{"compound": "H-transfer step from adsorbed AlH₃ to the Mo(110) surface, AlH₃* → AlH₂* + H*", "method": "r2SCAN+rVV10//rev-vdW-DF2", "remark": "the same calculation in rev-vdW-DF2 missed its lab check", "activation energy (E_a) relative to the adsorbed reactant state [eV]": 0.29, "E_TS − E(gas-phase reactant) [eV]": -3.24}
{"compound": "loss of one H atom from adsorbed CH₃CCHC to the Ni/Si-terminated NiSi(111) surface, leaving CH₂CCHC* and H*", "method": "rev-vdW-DF2", "remark": "this method missed its lab check", "activation energy (E_a) relative to the adsorbed reactant state [eV]": 1.29}
{"compound": "reaction CO₂* → CO* + O* on Rh(111) precovered with 9.9 CO per nm²", "system": "supercell area of 1.01 nm²", "method": "r2SCAN+rVV10//rev-vdW-DF2", "remark": "the same calculation in rev-vdW-DF2 missed its lab check on clean surfaces' barriers; the barrier may be too high, as the path starts above the reactants' lowest state; the slab's lower magnetic state isn't used", "activation energy (E_a) relative to the adsorbed reactant state [eV]": 1.35, "reverse activation barrier from the separately adsorbed products [eV]": 1.22, "E_TS − E(gas-phase reactant) [eV]": 0.92, "E_TS(covered) − E_TS(clean), both relative to the gas phase [eV]": 0.77}
{"compound": "loss of one O atom from adsorbed WO₂F₂ to the surface, forming WOF₂* and O*, on Si-terminated WSi₂(112) in the tetragonal phase", "method": "r2SCAN+rVV10//rev-vdW-DF2", "remark": "the same calculation in rev-vdW-DF2 missed its lab check", "activation energy (E_a) relative to the adsorbed reactant state [eV]": 1.32, "E_TS − E(gas-phase reactant) [eV]": -2.15}
{"compound": "the reaction HCHO* → HCO* + H* on Ru(0001)", "method": "optB88-vdW//rev-vdW-DF2", "remark": "the same calculation in rev-vdW-DF2 missed its lab check", "activation energy (E_a) relative to the adsorbed reactant state [eV]": 0.21, "E_TS − E(gas-phase reactant) [eV]": -1.15}
{"compound": "splitting of adsorbed CH₃CH into adsorbed CH₂CH and one hydrogen adatom on the nitrogen-terminated (10-11) plane of epsilon-phase TaN", "method": "RPBE//rev-vdW-DF2", "remark": "the barrier may be too low, as DFT didn't follow the whole path", "activation energy (E_a) relative to the adsorbed reactant state [eV]": 0.73}
{"compound": "the reaction C2H5* → C2H4* + H* on Al-terminated γ-TiAl(110)", "method": "optB88-vdW//rev-vdW-DF2", "remark": "the same calculation in rev-vdW-DF2 missed its lab check", "activation energy (E_a) relative to the adsorbed reactant state [eV]": 1.00}
{"compound": "reaction (Cp)* → CHCHCHCHCH* on Ni-terminated δ-Ni2Si(100) (axes b < a < c)", "method": "optB88-vdW//rev-vdW-DF2", "remark": "the same calculation in rev-vdW-DF2 missed its lab check", "activation energy (E_a) relative to the adsorbed reactant state [eV]": 1.10}